First-principles data

Compound  Theory  Ti-N distance in the transition state (breaking bond) [Å]  Magnitude of the transition state's imaginary frequency (rigid slab) [cm-1]  Net Bader charge on the adsorbate in the transition state [e]  Zero-point correction to the forward barrier [eV]
decomposition of adsorbed Ti(NH3)Cl2 to adsorbed TiCl2 and adsorbed NH3 on N/Ti-terminated TiN(100)  rev-vdW-DF2  2.60  104  -0.06  -0.03
the reaction Ti(N(CH3)2)2Cl* → Ti(N(CH3)2)Cl* + N(CH3)2* on Al-terminated γ-TiAl(110)  rev-vdW-DF2  2.87  109  -1.35  -0.06
reaction Ti(N(CH3)2)3(Cp)* → Ti(N(CH3)2)2(Cp)* + N(CH3)2* on Si-terminated C49-TiSi2(021) (axes a < c < b)  rev-vdW-DF2  3.08  45  -0.68  0.05